Computed values

LiZn2ScS4 (lithium zinc scandium sulfide) (P3m1) | HSE06 | calculated band gap 1.89 eV
Na3Si3N5 (P-1) | HSE06 | calculated band gap 4.29 eV